Calculations on AmTiSbO6 [P312] with hybrid DFT (HSE06) yield a calculated energy gap of 3.09 eV.